First-principles data

crystal & case & functional & remark & migration barrier of the pair of substitutional Ru and a vacancy on Cu sites (along [-101]) [eV] & migration barrier of the pair of substitutional Ru and a vacancy on Cu sites (along [1-21]) [eV] & migration barrier of the Ru interstitial or interstitialcy (along [-101]) [eV] & migration barrier of the Ru interstitial or interstitialcy (along [1-21]) [eV] \\
\hline
Ru diffusion along the coincidence interface of Cu(111) with two sheets of graphene & 12:13 surface unit cell match, twist angle 16.1°, graphene strain -1.5% and -1.5% & rev-vdW-DF2 & the same calculation in r2SCAN missed its lab check; an idealized interface & 1.11 & 1.11 & 1.16 & 1.16 \\